First-principles data

| compound | method | remark | result |
|---|---|---|---|
| CH₂NH₂* → CHNH₂* + H* on Mo(111) | r2SCAN+rVV10//rev-vdW-DF2 | the same calculation in rev-vdW-DF2 missed its lab check | activation energy from the adsorbed reactant 0.69 eV |
| CHCHCHC(a) → CHCHC(a) + CH(a) on the rhodium (111) surface | RPBE//rev-vdW-DF2 | - | activation energy from the adsorbed reactant 0.94 eV |
| CH₃N* → CH₂N* + H* on Ru(10-11) | optB88-vdW//rev-vdW-DF2 | the same calculation in rev-vdW-DF2 missed its lab check | activation energy from the adsorbed reactant 0.79 eV |
| N(CH₃)₂(a) → CH₃NCH₂(a) + H(a) on the Si-terminated (111) face of TiSi₂, Strukturbericht C54 | RPBE//rev-vdW-DF2 | - | activation energy from the adsorbed reactant 1.38 eV |
| formation of cyclo[C(CH)CHCHCHCH]* and H* from cyclo[C(CH₂)CHCHCHCH]* on the Ir(211) facet | RPBE//rev-vdW-DF2 | - | activation energy from the adsorbed reactant 0.91 eV; transition-state level on the energy profile, with the gas-phase reactant as zero -1.56 eV |
| HCN* → CH* + N* on W(110) | optB88-vdW//rev-vdW-DF2 | the same calculation in rev-vdW-DF2 missed its lab check | activation energy from the adsorbed reactant 0.92 eV; transition-state level on the energy profile, with the gas-phase reactant as zero -2.52 eV |
| SiI₃CH₃* ⟶ SiI₂CH₃* + I* at the Si-terminated (011) facet of PtSi (lattice constants b < a < c) | optB88-vdW//rev-vdW-DF2 | the same calculation in rev-vdW-DF2 missed its lab check | activation energy from the adsorbed reactant 0.23 eV; transition-state level on the energy profile, with the gas-phase reactant as zero -0.60 eV |
| reaction Mo((CH3)3CN)2* → Mo(CH3C(CH2)(CH3)N)((CH3)3CN)* + H* on Si-terminated tetragonal MoSi2(112) | RPBE//rev-vdW-DF2 | - | activation energy from the adsorbed reactant 1.76 eV |
| PH₃* → PH₂* + H* on Al/Ni-terminated NiAl(110) | rev-vdW-DF2 | this method missed its lab check | activation energy from the adsorbed reactant 0.27 eV; transition-state level on the energy profile, with the gas-phase reactant as zero -0.65 eV |
| elementary step MoO(NH₂)(OH)* → MoO₂(NH₂)* + H* on β-Mo₂N(001) (Mo/N termination) | RPBE//rev-vdW-DF2 | - | activation energy from the adsorbed reactant 0.90 eV |
| CH₂CNCH₂* → CH₂NCCH* + H* on Ni/Si-terminated NiSi(111) | rev-vdW-DF2 | this method missed its lab check; the surface itself rearranges | activation energy from the adsorbed reactant 0.96 eV |
| Ti(HBr)NBr₂(a) → TiNBr₂(a) + HBr(a), TiN(100), N/Ti termination | optB88-vdW//rev-vdW-DF2 | the same calculation in rev-vdW-DF2 missed its lab check; a bond is so stretched that an adsorbate may be little more than its pieces; freeing the products takes more than this barrier; a reactant or product has no intact minimum | activation energy from the adsorbed reactant 0.03 eV |
| PF₃* → PF₂* + F* on Al/Co-terminated CoAl(110) | optB88-vdW//rev-vdW-DF2 | the same calculation in rev-vdW-DF2 missed its lab check | activation energy from the adsorbed reactant 0.75 eV; transition-state level on the energy profile, with the gas-phase reactant as zero -1.15 eV |